## amorphous InGaZnO4 generated with a cooling rate of 3 K/ps, O atom (bonded to 2 In and 2 Zn at 1.97 to 2.22 Å), defect-free, quenched sample 1
LAK on r²SCAN geometries results
remark: such values missed their lab check; a learned potential made the glass
¹⁷O quadrupole coupling constant (C_Q): 3.66 MHz

## amorphous ternary oxide containing indium and zinc in a mole ratio of 1 to 1, O atom (bonded to 4 Zn at 1.90 to 2.10 Å), defect-free, quenched sample 1
DFT (r2SCAN) results
remark: such values missed their lab check; a learned potential made the glass
¹⁷O quadrupole coupling constant (C_Q): -1.94 MHz
electric field gradient asymmetry parameter: 0.88

## amorphous In-Ga-Zn oxide (In:Ga:Zn = 4:1:1), O atom (bonded to 1 In, 1 Ga and 1 Zn; to 3 In and 1 Ga without the defect; 2.33 Å from the defect) at an O vacancy holding one H (charge -1; as H on metal; the missing O was bonded to 3 In and 1 Ga; nearest metals In at 1.6 Å, In at 1.7 Å, In at 2.5 Å, In at 3.3 Å and In at 3.4 Å)
HSE06 on r²SCAN geometries results
remark: such values missed their lab check; a learned potential made the glass; it may ionize in a larger cell; metals trap two of the electrons, and in HSE06 such forms are almost never as stable as charge +1
¹⁷O quadrupole coupling constant (C_Q): 2.94 MHz

## amorphous In-Ga-Zn-O (In:Ga:Zn = 1:1:2), O atom (bonded to 1 In and 2 Ga at 1.83 to 2.05 Å), defect-free, quenched sample 5
DFT (r2SCAN) results
remark: such values missed their lab check; a learned potential made the glass
¹⁷O quadrupole coupling constant (C_Q): 5.13 MHz
electric field gradient asymmetry parameter: 0.20